Calculated properties

According to GGA-PBEsol, RbCu4PoS2 [P4/mmm] has an electrical resistivity of a square nanowire 8 nm wide at room temperature of 38.6 μΩ·cm.

According to GGA-PBEsol, Li2CuSi [F-43m] has an electrical resistivity of a square nanowire 8 nm wide at room temperature of 16.6 μΩ·cm and a ρph(300 K) × density of 23.1 μΩ cm g/cm³.